With transition-state theory on rev-vdW-DF2//r2SCAN+rVV10, we obtain for the reaction OH* + nPrCOOH → C4H7O2* + H2O (nPrCOOH = butanoic acid) on methylated amorphous SiO2 as a model for SiOCH, with 2.8 Si–CH3 nm⁻² and 1.4 OH nm⁻² (1.45 nm² supercell, gas pressure 10 Pa) (remark: this method missed its lab check on sticking probabilities; one patch of a glass that a learned potential made; the slab may have a lower form) a log10 of the net rate per site in s⁻¹, ignoring competing reactions (150 °C) of -0.7, a log10 of the net rate per site in s⁻¹, ignoring competing reactions (250 °C) of -0.9, a log10 of the net rate per site in s⁻¹, ignoring competing reactions (350 °C) of -1.0 and a log10 of the net rate per site in s⁻¹, ignoring competing reactions (450 °C) of -1.1.
Calculations on the reaction [C2H3O2]* + HfCp(NMe2)3 → NMe2* + [C2H3O2]Hf(C5H5)(NMe2)2* (HfCp(NMe2)3 = (cyclopentadienyl)tris(dimethylamido)hafnium) at a full inhibitor layer of acetic acid (bound by AcOH → C2H3O2* + ½ H2; 7.4 per nm²) on W (110), bare (1.48 nm² supercell, gas pressure 10 Pa) with transition-state theory on rev-vdW-DF2//r2SCAN+rVV10 (remark: not checked against measurements; from a constrained structure, not a true saddle; the final products' energy is unknown; with estimated vibrations) yield a log10 of the net rate per site in s⁻¹, ignoring competing reactions (150 °C) of -102.3, a log10 of the net rate per site in s⁻¹, ignoring competing reactions (250 °C) of -84.1 and a log10 of the net rate per site in s⁻¹, ignoring competing reactions (350 °C) of -71.7.
Calculations on the reaction N-H* + MoO2Cl2 → N-MoO2Cl* + HCl at a full inhibitor layer of 1,2,4-triazole (bound by triazole + NH2* → C2H2N3* + NH3; 3.4 per nm²) on NH2/NH-terminated amorphous Si3N4 (4.3 NH2/nm², 4.3 NH/nm²) (1.16 nm² supercell, gas pressure 10 Pa) with transition-state theory on optB88-vdW//r2SCAN+rVV10 (remark: not checked against measurements; its edge-sharing tetrahedra may be unusually reactive; one patch of a glass that a learned potential made; other bonds change too; the slab has a lower form; with estimated vibrations) yield a log10 of the net rate per site in s⁻¹, ignoring competing reactions (250 °C) of -4.8, a log10 of the net rate per site in s⁻¹, ignoring competing reactions (400 °C) of -3.8 and a log10 of the net rate per site in s⁻¹, ignoring competing reactions (550 °C) of -3.2.
Calculations on the reaction O-H* + HfI4 → O-HfI3* + HI at a full inhibitor layer of butanethiol (bound by BuSH + OH* → C4H9S* + H2O; 3.3 per nm²), less one molecule per cell, on amorphous HfO2 with 6.7 OH per nm² (1.19 nm² cell, gas at 10 Pa) with transition-state theory on r2SCAN+rVV10 (remark: not checked against measurements; an unconfirmed saddle; one patch of a glass that a learned potential made; the separated products may be too high; with estimated vibrations) yield a log10 of the net rate per site in s⁻¹, ignoring competing reactions (150 °C) of 3.1, a log10 of the net rate per site in s⁻¹, ignoring competing reactions (250 °C) of 3.9 and a log10 of the net rate per site in s⁻¹, ignoring competing reactions (350 °C) of 3.8.
Calculations on the reaction [C4H7O]* + Ru(PhEt)(Et-chd) → [C4H7O]Ru(PhEt)* + Et-chd (Ru(PhEt)(Et-chd) = (1-ethyl-1,4-cyclohexadiene)(ethylbenzene)ruthenium) at a full inhibitor layer of butanal (bound by butanal → C4H7O* + ½ H2; 3.8 per nm²) on Ru (0001), bare (1.57 nm² supercell, gas pressure 10 Pa) with transition-state theory on r2SCAN+rVV10 (remark: not checked against measurements; from a constrained structure, not a true saddle; with estimated vibrations) yield a log10 of the net rate per site in s⁻¹, ignoring competing reactions (150 °C) of -15.3, a log10 of the net rate per site in s⁻¹, ignoring competing reactions (250 °C) of -12.5 and a log10 of the net rate per site in s⁻¹, ignoring competing reactions (350 °C) of -10.5.
Calculations on the reaction O-H* + EtI → O-C2H5* + HI (EtI = iodoethane) on amorphous Al2O3 with 7.2×10¹⁴ OH/cm² (1.11 nm² supercell, gas pressure 10 Pa) with transition-state theory on HSE06-D3(BJ)//r2SCAN+rVV10 (remark: r2SCAN+rVV10 missed its lab check on sticking probabilities; one patch of a glass that a learned potential made; other bonds change too; the slab has a lower form) yield a log10 of the net rate per site in s⁻¹, ignoring competing reactions (150 °C) of -1.9, a log10 of the net rate per site in s⁻¹, ignoring competing reactions (250 °C) of -1.7, a log10 of the net rate per site in s⁻¹, ignoring competing reactions (350 °C) of -1.4 and a log10 of the net rate per site in s⁻¹, ignoring competing reactions (450 °C) of -1.3.
With transition-state theory on rev-vdW-DF2//r2SCAN+rVV10, we obtain for the reaction Hf(NMe2)4 → C8H23HfN4* + H* (by C-H scission; Hf(NMe2)4 = tetrakis(dimethylamido)hafnium) at a full inhibitor layer of methanesulfonic acid (bound by MeSO3H → CH3SO3* + ½ H2; 5.4 per nm²), less one molecule per cell, on bare Cu(111) (1.48 nm² cell, gas at 10 Pa) (remark: not checked against measurements; an unconfirmed saddle; assumes that the H is carried off; the inhibitors move aside, over an unknown barrier; the reference layer relaxed to a lower form; with estimated vibrations) a log10 of the net rate per site in s⁻¹, ignoring competing reactions (150 °C) of 1.5, a log10 of the net rate per site in s⁻¹, ignoring competing reactions (250 °C) of 0.2 and a log10 of the net rate per site in s⁻¹, ignoring competing reactions (350 °C) of -0.7.
Calculations on the reaction Hf(NMe2)4 → C8H23HfN4* + H* (by C-H scission, with the H going to the surface's N; Hf(NMe2)4 = tetrakis(dimethylamido)hafnium) on bare (100) face of TiN (1.16 nm² supercell, gas pressure 10 Pa) with transition-state theory on optB88-vdW//r2SCAN+rVV10 (remark: r2SCAN+rVV10 missed its lab check on sticking probabilities; crowded by its periodic images; the product can fall back, so it assumes a further step that takes 1 s; with estimated vibrations) yield a log10 of the net rate per site in s⁻¹, ignoring competing reactions (150 °C) of -14.8, a log10 of the net rate per site in s⁻¹, ignoring competing reactions (250 °C) of -12.2, a log10 of the net rate per site in s⁻¹, ignoring competing reactions (350 °C) of -10.5 and a log10 of the net rate per site in s⁻¹, ignoring competing reactions (450 °C) of -10.0.